Calculated properties

[HSE06] orthorhombic Ca1 Mg1 P1 Sb1 Sr1 (space group #36), neutral Mg vacancy (V_Mg), simulation box of 30 atoms: calculated widest gap in the density of states around EF = 1.507 eV, calculated energy separation between the highest filled and lowest empty states = 0.000 eV
[r2SCAN-L] trigonal Ba1 Mn1 O8 S2 (space group #150), neutral Mn self-interstitial (Mn_i), simulation box of 36 atoms: calculated widest gap in the density of states around EF = 1.370 eV, calculated energy separation between the highest filled and lowest empty states = 0.272 eV
[optB88-vdW] tetragonal Cu2 Mg1 S4 Sn1 (space group #121), Ag incorporated on the Cu sublattice (Ag_Cu), 25% Ag substitution: calculated widest gap in the density of states around EF = 0.366 eV, calculated energy separation between the highest filled and lowest empty states = 0.366 eV; vs observed: undoped Cu2 Mg1 S4 Sn1 (I-42m): band gap = 1.6 eV
[HSE06+D3(BJ)] trigonal Hf2 Se8 Sn1 Zr1 (space group #156), As incorporated on the Se sublattice (As_Se) (site 3 of 8), substitution level 1/24 (remark: doubtful): calculated widest gap in the density of states around EF = 0.651 eV